Computed values

formula, space group, method, enthalpy of formation [eV/atom], experiment
Na5PbO4, Pmmn, DFT (r2SCAN), -1.36, -
ordered Ba0.5Sr0.5PtAs, #164, r2SCAN+rVV10, -1.13, -
Hf2SiAsTe2, P-4m2, r2SCAN+rVV10, -0.85, -
ordered MoTe0.5Se1.5, #187, r2SCAN+rVV10, -0.62, -
PtPo, #166, r2SCAN+rVV10, -0.23, -
CoPd2Al3, #123, DFT (r2SCAN), -0.76, -
V5Si2P, #140, DFT (r2SCAN), -0.66, -
La2PdCu3, #69, DFT (r2SCAN), -0.38, -
SrMn(SeO4)2, R-3, r2SCAN+U, -1.58, -
Li2InSbI6, #148, r2SCAN+rVV10, -0.77, -
PdAu6Zn2, #12, DFT (r2SCAN), -0.18, -
V6Mn5Ir, Immm, DFT (r2SCAN), -0.28, -
BaCuFeAmO5, #99, r2SCAN+U, -2.34, -
cobalt triantimonide, #204, DFT (r2SCAN), -0.14, "formation enthalpy -67 kJ/mol, or -0.174 eV/atom (skutterudite)"
Ba2AlS4, #11, r2SCAN+rVV10, -1.88, -
MoCo3Al2, P4/mmm, DFT (r2SCAN), -0.32, -
CaAg10Ga2, #69, DFT (r2SCAN), -0.09, -
C13H10F2N2O3, #2, r2SCAN+rVV10, -0.38, -
K2Mn(SO4)2·2H2O, #2, r2SCAN+U, -1.73, "K2Mn(SO4)2(H2O)2 (phase not stated): formation enthalpy -743.7 kcal/mol, or -1.697 eV/atom (298 K)"
Ca3GeO, #62, DFT (r2SCAN), -1.74, -
K5AuF8, #82, DFT (r2SCAN), -2.46, -
Ba2Pd3Zn5, #72, DFT (r2SCAN), -0.46, -
Tl3Pb2USe6, #12, r2SCAN+rVV10, -0.84, -
Ti4IrBi2, #140, DFT (r2SCAN), -0.47, -